crystal	space group	case	theory	remark	formation enthalpy [eV]
In7As3Sb4	Cm, monoclinic	neutral vacant indium site (site 6 of 7), 42-atom supercell, referenced to the pure elements	SCAN+rVV10	doubtful: it includes the strain energy of another functional's geometry	2.30
TiTaAl4	I-4m2, tetragonal	neutral vacant tantalum site, 24-atom supercell, referenced to the pure elements	r2SCAN	-	1.09
NiAu2Zn	P4/mmm, tetragonal	neutral vacant gold site, 32-atom supercell, referenced to the pure elements	r2SCAN	-	1.06
NaCaLaF6	P3, trigonal	neutral vacant fluorine site (next to 2 Ca, 8 F, 1 La and 1 Na), 27-atom supercell, referenced to the pure elements	PBEsol	-	6.45
KPbP	P6_3mc, hexagonal	neutral vacant lead site, 24-atom supercell, referenced to the pure elements	HSE06	doubtful: it includes the strain energy of another functional's geometry	3.03
Ba2S	P4/nmm	neutral Ba vacancy (13-fold site), 24-atom cell, S-rich	HSE06	doubtful: it includes the strain energy of another functional's geometry	-0.99
AuCu4Sn	F-43m, cubic	neutral vacant tin site, 24-atom supercell, referenced to the pure elements	vdW-DF2	doubtful	-0.24
MgRuNiGa	F-43m	neutral Ni-on-Ga antisite, 32-atom cell, from the pure elements	vdW-DF-cx	doubtful: it includes the strain energy of another functional's geometry	1.76
SnSb11	P3m1	neutral Sn vacancy, 48-atom cell, Sb-rich	r2SCAN	-	1.60
Y4Ag	I4/m, tetragonal	neutral vacant silver site, in the silver-rich limit, using a cell of 25 atoms	PET-OMAD-S (machine-learned potential)	-	1.22
MgZn3SeTe3	Pmm2, orthorhombic	neutral zinc-on-magnesium antisite, 32-atom supercell, referenced to the pure elements	PET-OMat-S (machine-learned potential)	-	0.97
In4Ga2As5Sb	P1, triclinic	neutral vacant arsenic site (site 1 of 5), 24-atom supercell, referenced to the pure elements	r2SCAN	-	2.68
La6As2SeS3	C2/m, monoclinic	neutral vacant sulfur site (site 1 of 2), 36-atom supercell, referenced to the pure elements	r2SCAN	-	5.41
Ag5SnSe6	C2/m, monoclinic	neutral vacant silver site (site 1 of 3), 36-atom supercell, referenced to the pure elements	HSE06	doubtful: it includes the strain energy of another functional's geometry	0.60
Mo2V2Se7Te	Cm, monoclinic	neutral vanadium self-interstitial, 24-atom supercell, referenced to the pure elements	PET-OMat-S (machine-learned potential)	doubtful: it includes the strain energy of another functional's geometry	0.41
Y10In3Sn3	P-62m, hexagonal	neutral vacant yttrium site (next to 3 In, 3 Sn and 2 Y), 32-atom supercell, referenced to the pure elements	r2SCAN	-	2.91
NbCoTe2	P3m1, trigonal	neutral vacant cobalt site, 36-atom supercell, referenced to the pure elements	r2SCAN	doubtful: it includes the strain energy of another functional's geometry	0.98
ScPd5In4	P4/mmm, tetragonal	neutral vacant palladium site (site 1 of 3), 40-atom supercell, referenced to the pure elements	MACE-MPA-0 (machine-learned potential)	-	0.86
Hf3Ta4NbC8	Cm	neutral Hf vacancy (site 3 of 3), 48-atom cell, from the pure elements	HSE06	doubtful: it includes the strain energy of another functional's geometry	6.63
AgCu8Se6	R-3, rhombohedral	neutral vacant copper site (7-fold site), 30-atom supercell, referenced to the pure elements	r2SCAN+SOC	doubtful: it includes the strain energy of another functional's geometry	0.06
SrHgO2	R-3m, rhombohedral	neutral mercury-on-strontium antisite, 28-atom supercell, referenced to the pure elements	PBEsol	-	6.03
Li3As	P6_3/mmc, hexagonal	neutral vacant arsenic site, in the arsenic-rich limit, using a cell of 24 atoms	HSE06	doubtful: it includes the strain energy of another functional's geometry	4.04
Pd2AgSn	P4/mmm, tetragonal	neutral palladium-on-tin antisite, 32-atom supercell, referenced to the pure elements	MACE-MPA-0 (machine-learned potential)	-	0.61
Ca2BiSbO6	R3, rhombohedral	neutral calcium-on-antimony antisite, 40-atom supercell, referenced to the pure elements	r2SCAN	doubtful	0.25